DFT results

We ran r2SCAN+rVV10 on Ag5PTe6 (space group C2/m) and found that its V/N is 24.1 Å^3/atom.